Computed values

HISS run on rutile GeO2 in P42/mnm, Co_{Ge} center, net spin 2 μB at charge -1 and 3 μB at charge -2, in a metastable form at charge -1 (remark: a lower electronic state was found) finished: mass-weighted lattice relaxation ΔQ between the -1 and -2 charge states = 1.27 amu^½ Å, max. atomic displacement, -1/-2 = 0.13 Å
harmonic transition-state theory on rev-vdW-DF2 run on the reaction CF* → C* + F* on Ru(0001) precovered with 5.9 N per nm², 1.02 nm² cell (remark: this method missed its lab check on clean surfaces' barriers) finished: lg(k_fwd/s⁻¹) at 200 °C = -3.4, lg(k_fwd/s⁻¹) at 300 °C = -0.6, lg(k_fwd/s⁻¹) at 400 °C = 1.4, base-10 logarithm of the per-site reverse rate constant in s⁻¹ at 300 °C and unit coverages = 3.1
r²SCAN+rVV10 run on a shorted capacitor of polar (Pca21) Hf0.5Zr0.5O2 (001) between Mo(110) electrodes, 8 cation planes thick, ordered alloy, bcc Mo strained to fit the film, abrupt single-domain model, polarization counted from cubic fluorite, with Ti in place of the metal of the electrode's first plane at its top interface, polarized toward the top interface (remark: not checked against measurements; a band edge is near the Fermi level in r2SCAN+rVV10, so carriers may spill into the film) finished: film-center-to-bulk ratio of out-of-plane polarization = 78 %
HISS run on alpha-Al2O3, V_{O}-V_{O} pair, net spin 1 μB at charge +3 and 0 μB at charge +2 (remark: one charge is never the lowest (negative U); a lower electronic state was found; the pair isn't bound at some charges; such barriers missed their lab check, and real ones can be far lower) finished: classical activation energy for hole capture at charge +2, from the CC diagram = 0.66 eV, Marcus barrier for valence-band hole capture by the +2 charge state = 0.65 eV
RPBE on rescaled r²SCAN geometries run on TiAlN2 in I41/amd, one B atom captured by the Ti monovacancy (remark: not checked against measurements; the lone vacancy reconstructs, with one Al atom moved from its own site to a site of Ti) finished: log10 of the vacancy concentration per host atom required to trap 50% of the B at 100 °C = -48.8, log10 of the vacancy concentration per host atom required to trap 50% of the B at 400 °C = -27.1, log10 of the vacancy concentration per host atom required to trap 50% of the B at 800 °C = -17.0
DFT (r2SCAN) run on GaN in P63mc, H interstitial at a perfect basal screw dislocation, Burgers vector 1/3⟨11-20⟩, line along ⟨11-20⟩, core structure: shuffle set, in the middle of a six-membered ring, one defect per 12.7 Å of line finished: shortest interatomic distance from H in the bulk crystal (charge state +1) = 1.01 Å, q_Löwdin(H), bulk, defect charge +1 = 0.24 e
ωB97M-V/SMD//B3LYP-D4 run on aqueous H2O2 with HCl oxidizing the Ge-Ge bond of the germanium model cluster GeH(GeH3)(OH)-GeH3, 3 further explicit waters, etchant at 1 mol/L, its parts already together, multistep oxidation (remark: this method missed its lab check; no saddle was found, so a constrained structure stands in for it) finished: ΔG of TS1 for Ge-O bond formation at 25 °C with respect to the separate reactants = 14.1 kJ mol⁻¹
DFT (r2SCAN) run on RhAl in Pm-3m, S trapped at a vacancy of Rh, S next to 8 Al and 5 Rh, including the vacancy's formation, S taken from S2 gas, removed Rh referred to the pure element (remark: not checked against measurements) finished: solution energy E_sol excluding zero-point energy = 3.47 eV, heat of solution with zero-point correction = 3.48 eV
rev-vdW-DF2 run on SiI3N(C(CH3)(NCH3))(CH3)(ads) → Me-amd(ads) + SiI3(ads) on NiSi(010) with Ni/Si termination (axes b < a < c), Me-amd: N,N'-dimethylacetamidinate (remark: not checked against measurements; a lower, chelated state may have been missed; an adsorbate has partly split) finished: reaction energy with each species adsorbed separately = -1.76 eV
transition-state theory on r²SCAN+rVV10 run on otherwise clean InP(111)A-2×2, reaction AsH3(g) + CH3* → AsH2* + CH4(g) (exchange with a surface group; the molecule's H atom bonds to the surface group's C atom, and the rest of the molecule stays on the surface) at a surface In atom, a neighbouring P bears H, 1.80 nm² cell (remark: not checked against measurements) finished: log10 of the gas-surface reaction rate in s⁻¹ per free site at a reactant gas pressure of 1 Torr and 400 °C = -0.9, log10 of the gas-surface reaction rate in s⁻¹ per free site at a reactant gas pressure of 1 Torr and 550 °C = -0.3, log10 of the gas-surface reaction rate in s⁻¹ per free site at a reactant gas pressure of 1 Torr and 700 °C = 0.1, log10 k_ads→TS (k in s⁻¹) at 400 °C = 5.8, log10 k_ads→TS (k in s⁻¹) at 550 °C = 6.8, log10 k_ads→TS (k in s⁻¹) at 700 °C = 7.5
r²SCAN on HSE06 geometries run on bixbyite In2O3 in Ia-3, Ti on In's site next to Zn on In's site, charge +1, spin 1/2, on the In site with 6 O at a mean 2.19 Å and the In site with 6 O at a mean 2.19 Å, about C1 symmetry, nucleus: Zn with 4 O at 1.98 to 2.13 Å, part of the defect, 2.68 Å from the atom with the most spin (remark: a lower, rearranged state exists) finished: CQ(⁶⁷Zn) = -8.49 MHz, net unpaired spin inside the atomic Voronoi polyhedron = 0.009 electrons
rev-vdW-DF2 run on the reaction SiH4* → SiH3* + H* on Mo(321) precovered with 6.3 I per nm², 1.11 nm² cell (remark: not checked against measurements; an adsorbed state may be short-lived; it may split as it lands) finished: reaction energy with each species adsorbed separately = -1.19 eV
HISS run on rutile SnO2 in P42/mnm, N_{O} center, net spin 2 μB at charge +1 and 1 μB at charge 0 (remark: one charge is never the lowest (negative U); this method missed its lab check) finished: E(+/0) - E_VBM = 0.95 eV, E_CBM - E(+/0) = 3.10 eV
LDA on r²SCAN+rVV10 geometries run on a free-standing (100) film of 7 cation layers cut from rock salt (Fm-3m) MgO, 3×3 cell, bare, doped with 1 Ba for Mg per 79 Å² cell, dopants in the outermost cation layer (remark: not checked against measurements) finished: solution energy (taking up rock-salt BaO and giving off rock-salt MgO) = -0.232 eV per Ba, change in the vacuum level difference across the slab relative to the undoped slab (surface closer to the dopants minus surface farther away) = -1.31 eV
PBE0-D3(BJ) run on gas-phase reaction Zn(Me-amd)2 + H2O → Zn(OH)(Me-amd) + HMe-amd, Me-amd: N,N'-dimethylacetamidinato (remark: not checked against measurements) finished: entropy of reaction at 298 K and 1 bar = 45 J/(mol K)
DFT (r2SCAN) run on TaN in P-6m2, free-standing 3.05 nm thick (10-10) film, 24 atomic layers, unlike faces with the top one Ta-terminated (remark: not checked against measurements) finished: E − E_bulk per atom at 0 K = 0.134 eV per atom, surface excess energy based on nominal area at 0 K = 3.05 J/m²
HSE06 on r²SCAN geometries run on amorphous Ga-Zn oxide (Ga:Zn = 1:1), Ga atom (bonded to 4 O; 3.83 Å from the defect) at an O vacancy (charge 0; the missing O was bonded to 2 Ga and 2 Zn; nearest metals Ga at 1.2 Å, Ga at 1.6 Å, Zn at 2.4 Å, Zn at 2.4 Å and Zn at 3.4 Å) (remark: such values missed their lab check; a learned potential made the glass) finished: ⁷¹Ga quadrupole coupling constant (C_Q) = 26.8 MHz
RPBE//rev-vdW-DF2 run on reaction Rh(EtCp)(cod)* → Rh(cyclo[CCH2CH2CHCHCH2CH2CH])(EtCp)* + H* on Rh(211) precovered with 7.9 O per nm², 1.78 nm² cell, cod: 1,5-cyclooctadiene (remark: the layer rearranges into a higher form than its reference, and a lower one may exist) finished: apparent activation barrier, referenced to the gas-phase reactant = 2.40 eV
r²SCAN+rVV10 with HSE06 band edges run on Al4Sb3As in P-43m, interstitial Fe, an ordered alloy, in the growth that favours it most, with chemical potentials relative to the elements of -0.1 eV for Fe (remark: a lower state may be missing; not checked against measurements) finished: formation energy (charge +3, Fermi level at VBM) = 1.94 eV, formation energy (charge +2, Fermi level at VBM) = 1.13 eV, formation energy (charge +1, Fermi level at VBM) = 1.12 eV, formation energy (charge 0, Fermi level at VBM) = 2.26 eV, formation energy (charge -2, Fermi level at VBM) = 5.88 eV, defect formation energy at mid-gap = 1.83 eV
ωB97X-D3(BJ) run on reactant complex of the gas-phase ligand exchange NbCp(CO)4 + AlH3 → NbH(CO)4 + AlH2Cp, singlet finished: distance between the Nb and C atoms whose bond is broken in the reaction = 2.37 Å, Nb-C MBO (bond broken on reaction) = 2.02, distance between the Al and H atoms whose bond is broken in the reaction = 1.60 Å, Al-H MBO (bond broken on reaction) = 0.94, niobium–hydrogen distance for the bond that the reaction forms = 4.37 Å, Mayer bond order of the new Nb–H bond made by the reaction = 0.00
rev-vdW-DF2 run on Co(CH2CHCH2)(CO)3* → Co(CH2CHCH2)(CO)2* + CO* step on a mixed Co/Si-terminated CoSi(100) slab carrying 2.6 co-adsorbed N(CH3)2 per nm², 1.56 nm² cell (remark: this method missed its lab check on clean surfaces' barriers) finished: apparent activation barrier, referenced to the gas-phase reactant = -1.41 eV
LC-ωPBE-D3(BJ)/SMD//B3LYP-D4 run on aqueous cleavage of the Si-Si bond of SiH-Si at a corner of a ten-atom cage cut from silicon and capped with H, as on a (111) face (a cluster model of silicon) by water (helped by H3PO4), 3 further explicit waters, etchant at 1 mol/L, associative path (remark: this method missed its lab check; in ωB97M-V/SMD it lies below a neighboring minimum, so is no barrier from that side) finished: ΔG‡ of TS2 (Si–Si scission, 25 °C) measured from the separated reactants = 156.8 kJ mol⁻¹, Gibbs free energy change at 25 °C from the separated reactants to the third transition state (2 H transfers) = 145.8 kJ mol⁻¹
a mean-field microkinetic model on optB88-vdW//rev-vdW-DF2 (worse than guessing on published processes) run on thermal ALD of Ni2Si on Ni-terminated δ-Ni2Si(100) (axes b < a < c) from Ni(CO)4, then Si2Cl6, then H2, doses: 10 Pa for 2 s then 100 Pa for 10 s then 100 Pa for 10 s, with 5 s purges (remark: this model missed its lab check; growth from the precursor alone may be false; the model has no sink for the precursor's carbon, so any that stays limits growth; unlimited, CVD-like growth from an endless supply of gas, off the film's composition, with solid C favoured) finished: net per-cycle Ni growth at 200 °C = 130000 atoms/nm²
r²SCAN+rVV10 run on bulk PdCl2 in Pnnm, etch reaction PdCl2(s) + C2H6(g) → PdCl(C2H5)(g) + HCl(g) finished: ΔE_rxn per atom removed (overall reaction) = 2.92 eV
r²SCAN molecular dynamics run on rearranged form of amorphous SiO2 with OH, then modified (added HF: 4.1 per nm²), recoil ejection of H2O from the surface, kick along the outward normal to the group H2O as a whole, which has no covalent bonds to the surface and whose H is outermost, 1.45 nm² cell at 0 K (remark: not checked against measurements; a learned potential made the glass) finished: estimated outward kinetic energy of the ejected H2O after a recoil of 1.076 eV = 0.07 eV, estimated outward kinetic energy of the ejected H2O after a recoil of 1.423 eV = 0.53 eV
RPBE on r²SCAN geometries run on TaB2 in P6/mmm, antimony diffusing by the vacancy mechanism, on Ta's site, paired with a vacancy of Ta (remark: the same calculation in r2SCAN missed its lab check) finished: Ea for diffusion at constant cv = 4.96 eV
DFT-PBEsol run on β-Si3N4(0001) functionalized with NH2 at 6.0/nm² and NH at 6.0/nm², band of the antisymmetric N-H stretch of weakly hydrogen-bonded NH2 bonded to Si (5 modes per cell) at the reacting site after the step N-H* + MoF6 → N-MoF5* + HF, 1.5 nm² cell (remark: other bonds also changed, which the equation doesn't show; the product may have lower forms) finished: mean internuclear distance r of the bonds taking part in the stretch = 1.021 Å
rev-vdW-DF2 run on the reaction Ru(chd)(CO)3* → Ru(chd)(CO)2* + CO* on Ru/Si-terminated CsCl-type RuSi(110) precovered with 12.9 Si per nm², 1.7 nm² cell, chd: 1,3-cyclohexadiene (remark: this method missed its lab check on clean surfaces' barriers; the clean surface was searched harder than the layer; it binds differently on the clean surface) finished: ETS(covered) − ETS(clean), both relative to the gas phase = 1.72 eV
ωB97M-V/SMD//B3LYP-D4 run on third intermediate in the aqueous cleavage of the Si-N bond of SiF3-N(SiH3)2 (a cluster model of silicon nitride) by acid hydrolysis with H3O⁺, 2 further explicit waters, etchant at 1 mol/L, associative path; at this point: adduct finished: Si(central)–N(leaving) Wiberg index = 0.45, IAO-derived charge of the silicon center = 2.01 e, charge of the departing N atom in the intrinsic atomic orbital basis = -1.10 e, Wiberg bond index of the newly formed Si–O bond = 0.69
PBEsol on r²SCAN+rVV10 geometries run on perovskite BaTiO3:La,Al (1 La_Ba + 1 Al_Ti per 8 f.u.), one quasi-random cell, stress-free, space group R3m, pseudocubic axes a ≤ b ≤ c (remark: not checked against measurements) finished: average Born effective charge of Ba along the a axis = 2.81 e, average Born dynamical charge of Ba along b = 2.81 e, ⟨Z*cc⟩ of Ba = 2.81 e, average Born effective charge of La along the a axis = 4.27 e, average Born dynamical charge of La along b = 4.27 e, ⟨Z*cc⟩ of La = 4.27 e
PBEsol on HSE06 geometries run on GaAs, B_{Ga}-As_{Ga} pair, charge +1, spin 1/2, about Cs symmetry, nucleus: As with 3 Ga at 2.46 to 2.47 Å and 1 As at 2.57 Å, 4.5 Å from the atom with the most spin (remark: the isotropic part lacks core polarization; in a test radical the isotropic part was over 25% off the all-electron value) finished: ⁷⁵As isotropic hyperfine coupling constant a_iso = 185 MHz, ⁷⁵As anisotropic hyperfine constant b (A∥ = a + 2b) = 58.7 MHz
r²SCAN ΔSCF on r²SCAN+rVV10 geometries run on adsorbate-free hexagonal La2O3(0001), N atom (bonded to 2 C, and to La of the surface) of intact adsorbed pyridine, coverage 0.83 per nm² (remark: not checked against measurements; a little less sure, as it converged slowly) finished: N 1s CLS relative to N bonded to 2 C in gas-phase pyridine = -0.35 eV, final-state (screening) part of the N 1s shift (relative to N bonded to 2 C in gaseous pyridine) = -1.46 eV